DFT results

We ran r²SCAN+rVV10 on Ta5Se2 (I4/mmm) and found that its ρλ product along the least favorable axis is 44.5 ×10⁻¹⁶ Ω m².

We ran r2SCAN on CoNi₂Y₂ (Immm, No. 71) and found that its average Bader charge of Y is 1.50 e, its average Bader charge of Co is -0.70 e and its average Bader charge of Ni is -1.15 e.

We ran r²SCAN+rVV10 on CI₂Lu₂ (R3̄m, No. 166) and found that its E_f is -1.17 eV/atom.

When Ca₂Ga₂Rh₅Sb (P4/mbm, No. 127) is calculated with r2SCAN, the PDOS(E_F) of calcium 3d orbitals per eV per atom of Ca is 0.13, the PDOS(E_F) of rhodium 4d orbitals per eV per atom of Rh is 0.45, the PDOS(E_F) of gallium 4s orbitals per eV per atom of Ga is 0.021, the PDOS(E_F) of gallium 4p orbitals per eV per atom of Ga is 0.23, the PDOS(E_F) of antimony 5s orbitals per eV per atom of Sb is 0.059 and the PDOS(E_F) of antimony 5p orbitals per eV per atom of Sb is 0.28.

When C₁₂H₁₆BrFN₂Pd (P1̄, No. 2) is calculated with r²SCAN+rVV10, the effective mass of holes at 6° to the b-axis is 7.9 m0 and the hole effective mass at 9° from the normal to the bc plane is 26 m0.

We ran r2SCAN on alpha-PbO2-type SnO2 (Pbcn) and found that its avg. Bader vol. (Sn) is 9.9 Å^3 and its avg. Bader vol. (O) is 12.9 Å^3.

We ran r²SCAN+rVV10 on BaGeLi₂Se₃Te (Cm, No. 8) and found that its V_zz(Te) is 51.3 ×10²¹ V/m² and its asymmetry parameter of the electric field gradient at Te is 0.03.

When FrSe₃TbZn (Cmcm, No. 63) is calculated with r²SCAN+rVV10 shifted to the HSE06 gap, the n_∞ is 2.31, the optical dielectric constant is 5.34, the real refractive index (589 nm) is 2.44, the Δn(λ → ∞) is 0.109, the Δn(589 nm) is 0.140 and the Abbe coefficient is 13.

When Ag₃Bi (Pmmn, No. 59) is calculated with r2SCAN, the C11 is 118 GPa, the C12 is 65.5 GPa, the C13 is 69.0 GPa, the C22 is 109 GPa, the C23 is 62.4 GPa and the C33 is 76.3 GPa.

When the 119Sn Mössbauer spectrum of VCuSn2 (P4/nmm) is calculated with r2SCAN, the site-averaged isomer shift δ_IS (CaSnO₃ or SnO₂ reference) is 1.98 mm/s.

When AlBa₂GaPd₂ (Ibam, No. 72) is calculated with r²SCAN+rVV10, the avg. Bader vol. (Ba) is 33.5 Å^3, the avg. Bader vol. (Pd) is 33.5 Å^3, the avg. Bader vol. (Ga) is 17.0 Å^3 and the avg. Bader vol. (Al) is 9.9 Å^3.

When FeMg₁₄O₁₆Sr (Pmmm, No. 47) is calculated with r²SCAN+U, the C44 is 132 GPa, the C55 is 118 GPa and the C66 is 127 GPa.

We ran r2SCAN on MnNb₂Ti (I4/mmm, No. 139) and found that its V_zz(Ti) is 0.60 ×10²¹ V/m², its asymmetry parameter of the electric field gradient at Ti is 0.00, its abs(C_Q) for Ti is 3.60 MHz, its highest NQR transition frequency for Ti is 0.771 MHz, its V_zz(Mn) is -0.78 ×10²¹ V/m² and its asymmetry parameter of the electric field gradient at Mn is 0.00.

We ran r2SCAN on LaAgZnAl (F-43m) and found that its unscreened Drude plasma energy is 5.41 eV, its lowest volume plasmon energy E_p is 12.76 eV, its interband transition threshold is 0.43 eV, its plasmonic FOM (−Re ε/Im ε) at 633 nm is 0.65, its solar absorptance at zero transmittance is 38 % and its luminous transmittance of a 10 nm thick film is 27 %.

We ran r2SCAN on Au₂Ca₃Ge₄Pd₂ (Immm, No. 71) and found that its ε″ (interband, 0.5 eV) is 44, its ε″ (interband, 0.75 eV) is 37, its ε″ (interband, 1 eV) is 29, its ε″ (interband, 1.25 eV) is 26, its ε″ (interband, 1.5 eV) is 18 and its ε″ (interband, 2 eV) is 9.2.

We ran r²SCAN+U on BMg₂O₅V (Pbam, No. 55) and found that its magnetization M is 0.00 μB/atom.

We ran r²SCAN shifted to the HSE06 gap on ScNiAs (F-43m) and found that its direct absorption coefficient at 589 nm is 28 per μm and its ideal solar cell efficiency for a 0.5 μm thick absorber with direct absorption only is 9.3 %.

When neodymium oxytungstate (P2₁2₁2₁, No. 19) is calculated with r2SCAN, the m_e* is 7.50 m0.

When Ba₂CuLi₇N₄ (Imm2, No. 44) is calculated with r²SCAN + SOC, the energy separation of the spin-split valence bands is 1 meV and the energy separation of the spin-split conduction bands is 16 meV.

When AlCu₂GaTe₄ (I4̄2m, No. 121) is calculated with r²SCAN+rVV10, the average Bader charge of Cu is 0.20 e, the average Bader charge of Ga is 0.69 e, the average Bader charge of Al is 1.96 e and the average Bader charge of Te is -0.76 e.

We ran r2SCAN on Y2MgSnO6 (R3) and found that its m_e* in the ab plane is 0.52 m0 and its electron effective mass m_e* along the c direction is 0.43 m0.

When Ce₂Rb₂Se₆U (C2/m, No. 12) is calculated with r²SCAN+rVV10, the hole effective mass along [100] is 32 m0.

We ran r2SCAN on AgMg3S4 (Pm-3m) and found that its avg. Bader vol. (Ag) is 16.0 Å^3, its avg. Bader vol. (Mg) is 5.7 Å^3 and its avg. Bader vol. (S) is 27.3 Å^3.

When Rh10GeAs4 (R-3m) is calculated with r2SCAN, the distance between the nearest rhodium and arsenic atoms is 2.43 Å and the distance between the nearest rhodium and germanium atoms is 2.47 Å.